Simulation summary

With RPBE, we obtain for AlIn3O6 (R3, #146) a calculated E_g^dir of 2.197 eV.
With HSE06@PBE, we obtain for GaAl5Sb6 (Pm, #6) a calculated E_g^dir of 1.460 eV.
With SevenNet-0 (machine-learned potential), we obtain for Bi2RuFeO6 (R3, #146) (ε_biax = -1% in the (11-20) plane) a V/N of 13.0 Å3/atom.
Calculations on Cd2WMoO8 (P2) (-1.2% uniaxial strain along [001]) with PBE yield a V/N of 13.0 Å3/atom.
With MACE-MPA-0 (machine-learned potential), we obtain for ZrTiSiGe (Pm) a V/N of 16.9 Å3/atom.
As measured, CsO3Cl (R3m) has a formation enthalpy of -395.8 kJ/mol (single crystal, 298 K). Calculations on CsO3Cl (Pnma) with PBEsol yield a ΔE_f of -0.87 eV/atom.
With HSE06@PBE, we obtain for KS (P-62m, #189) a calculated E_g^dir of 2.869 eV.
With WC, we obtain for ZrSi5N8 (I-4) an electron effective mass m* of 1.01 m0.
Calculations on chalcopyrite ZnSiAs2 (ε_biax = -1% in the (100) plane) with PBEsol yield a direction-averaged hole mass m_h (harmonic mean) of 0.148 m0 and an E_strained − E_unstrained of 2.025 meV atom⁻¹.
Calculations on SiWO5 (Pm, #6) with PBE (remark: doubtful) yield an electron effective mass m* of 2.37 m0.
With LDA, we obtain for SiGe7 (Pmm2, #25) (under +2.25% shear between [100] and [010]) a lowest zone-center optical phonon frequency (negative if imaginary) of 76.91 cm^-1.
In the lab, Ge3N4 (phase not stated) shows a formation enthalpy of -65.3 kJ/mol (298 K). With SevenNet-l3i5+D3(BJ) (machine-learned potential), we obtain for β-Ge3N4 (P63/m) (started as P63) a ΔE_f of -0.19 eV/atom.